Within PBEsol+D3, ordered Zn0.6Cd0.4S0.4Te0.6 (#8) is found to have a ΔH_mix relative to Cd5S2Te3 (Imm2) and Zn5S2Te3 (Imm2) of 3.945 meV per atom.